Calculated properties

We ran DFT (PBEsol) on Ga8GePt6 (space group R-3, #148) and found that its lowest zone-center optical phonon frequency (negative if imaginary) is 69.47 cm-1. When Al3PtSi2Y3 (space group P-62m, #189) is calculated with DFT (PBEsol), the lowest zone-center optical phonon frequency (negative if imaginary) is 110.0 cm-1. When Al2Ru3W (space group P4/mmm, #123) is calculated with DFT (PBEsol), the lowest zone-center optical phonon frequency (negative if imaginary) is 108.5 cm-1. When AlCOY (space group P63mc, #186) is calculated with DFT (PBEsol), the lowest zone-center optical phonon frequency (negative if imaginary) is 101.8 cm-1. We ran DFT (PBEsol) on CaMg3Zn (space group P21/m, #11) and found that its lowest zone-center optical phonon frequency (negative if imaginary) is 86.62 cm-1. We ran r2SCAN meta-GGA on ZnGa4Al5 (space group P2/m) and found that its lowest zone-center optical phonon frequency (negative if imaginary) is 32.07 cm-1. We ran DFT (PBEsol) on Ta3MoSi2 (space group Fmm2) and found that its lowest zone-center optical phonon frequency (negative if imaginary) is 116.0 cm-1. We ran PET-OMat-S (machine-learned potential) on Pd3In (space group Pmmn) and found that its lowest zone-center optical phonon frequency (negative if imaginary) is 63.21 cm-1. We ran MEAM (force field) on Co3Ni (space group R-3m) and found that its lowest zone-center optical phonon frequency (negative if imaginary) is 110.7 cm-1. We ran MACE-MPA-0 (machine-learned potential) on HfGeO4 (hafnium germanate) (space group I41/amd, #141) and found that its lowest zone-center optical phonon frequency (negative if imaginary) is 117.5 cm-1. When ordered LiBr0.5I0.5 (space group Cm, #8) is calculated with DFT (PBEsol), the lowest zone-center optical phonon frequency (negative if imaginary) is 32.31 cm-1. We ran PET-OMat-S (machine-learned potential) on ordered Mg0.2Zn0.8Se (space group I-4, #82) and found that its lowest zone-center optical phonon frequency (negative if imaginary) is 72.39 cm-1. When Co4Hf5Zn (space group P4/mmm, #123) is calculated with MACE-MPA-0 (machine-learned potential), the lowest zone-center optical phonon frequency (negative if imaginary) is 36.88 cm-1. When Co3Ir2Rh (space group P3m1, #156) is calculated with DFT (PBEsol), the lowest zone-center optical phonon frequency (negative if imaginary) is 74.94 cm-1. We ran DFT (PBEsol) on ordered InP0.2As0.8 (space group I4/mmm, #139) and found that its lowest zone-center optical phonon frequency (negative if imaginary) is 29.94 cm-1. When Ag6Cu (space group R-3, #148) is calculated with EAM (force field), the lowest zone-center optical phonon frequency (negative if imaginary) is 91.63 cm-1.